Yb3Fe5O12 (Ia-3d): calculated and measured properties

Net moment
- expt.: 0.00345 μB (saturation moment per atom, garnet, 0 K)
- calculated, r2SCAN: 0.1 μB/atom
- calculated, r2SCAN+U: 0.1 μB/atom

Density
- expt.: 7.06 g/cm³ (garnet, X-ray density)
- expt.: 7.07 g/cm³ (garnet, X-ray density)
- calculated, r2SCAN+U: 7.08 g/cm³
- calculated, r2SCAN: 7.15 g/cm³